Calculated properties

Formula & Symmetry & System & Method & Result \\
\hline
NbMo$_{4}$Pt$_{2}$Ru & P$\bar{4}$m2 & - & r2SCAN+SOC & DOS within ~0.2 eV of E$_{F}$ 0.715 states/eV per atom \\
antiperovskite Co$_{3}$InN & - & - & DFT-PBEsol & DOS within ~0.2 eV of E$_{F}$ 0.651 states/eV per atom; spin polarization P close to the Fermi level -30.30 %; max. atomic spin moment m$_{s}$ 0.844 μ_B \\
NbNi$_{3}$ & Pm$\bar{3}$m & - & AM05 & DOS within ~0.2 eV of E$_{F}$ 1.978 states/eV per atom; average band velocity magnitude at E$_{F}$ 1.552 10⁵ m/s; spin polarization P close to the Fermi level 10.13 %; max. atomic spin moment m$_{s}$ 0.118 μ_B \\
Cu$_{2}$Co$_{2}$PtNi & P4/mmm & +1% (001) biaxial strain & AM05 & DOS within ~0.2 eV of E$_{F}$ 1.188 states/eV per atom; spin polarization P close to the Fermi level -69.81 %; max. atomic spin moment m$_{s}$ 1.661 μ_B; E$_{strain}$ 1.587 meV/atom; mean in-plane stress σ$_{∥}$ (positive = tensile) 1.921 GPa \\
Ru$_{4}$CuAl$_{5}$ & P4/mmm & - & DFT-r2SCAN & DOS within ~0.2 eV of E$_{F}$ 0.549 states/eV per atom \\
Ag2RuBr6 & Fm-3m & on the lattice of K2RuBr6 & LAK & DOS within ~0.2 eV of E$_{F}$ 0.519 states/eV per atom; spin polarization P close to the Fermi level -100 %; max. atomic spin moment m$_{s}$ 1.470 μ_B \\
HfZrZnIn & I4/mmm & at a pressure of 15 GPa & DFT-PBEsol & DOS within ~0.2 eV of E$_{F}$ 0.710 states/eV per atom \\
Al$_{2}$Ni$_{3}$In & R$\bar{3}$m & - & DFT-PBEsol & DOS within ~0.2 eV of E$_{F}$ 0.489 states/eV per atom; G$_{VRH}$ 58.05 GPa; VRH-averaged elastic modulus E 153.1 GPa; C11 247.5 GPa; C12 91.75 GPa; C13 101.6 GPa \\
LaYCuZn & F-43m & - & PBEsol+SOC & DOS within ~0.2 eV of E$_{F}$ 0.988 states/eV per atom; average band velocity magnitude at E$_{F}$ 3.139 10⁵ m/s; G$_{VRH}$ 27.06 GPa; VRH-averaged elastic modulus E 71.00 GPa; C11 90.25 GPa; C12 49.33 GPa \\
Pd$_{3}$Ni$_{3}$Ge$_{2}$Si & P$\bar{6}$2m & - & HISS+SOC & DOS within ~0.2 eV of E$_{F}$ 0.187 states/eV per atom \\
Hf$_{3}$CO$_{2}$ & Immm & -1% (001) biaxial strain & HISS+SOC & DOS within ~0.2 eV of E$_{F}$ 0.204 states/eV per atom; E$_{strain}$ 3.492 meV/atom; mean in-plane stress σ$_{∥}$ (positive = tensile) -4.619 GPa \\
KCo$_{2}$P$_{2}$ & I4/mmm & - & PBEsol+SOC & DOS within ~0.2 eV of E$_{F}$ 0.469 states/eV per atom \\
Hf$_{3}$N & R$\bar{3}$c & - & DFT-HSE06 & DOS within ~0.2 eV of E$_{F}$ 0.502 states/eV per atom \\
ZrAg$_{5}$Sb & P4/mmm & - & r2SCAN+SOC & DOS within ~0.2 eV of E$_{F}$ 0.657 states/eV per atom \\
B11 TiAg & - & - & DFT-r2SCAN & DOS within ~0.2 eV of E$_{F}$ 0.404 states/eV per atom; average band velocity magnitude at E$_{F}$ 4.530 10⁵ m/s \\
ordered W$_{0.5}$Mo$_{0.5}$ & P4$_{2}$/mmc & - & DFT-r2SCAN & DOS within ~0.2 eV of E$_{F}$ 0.426 states/eV per atom \\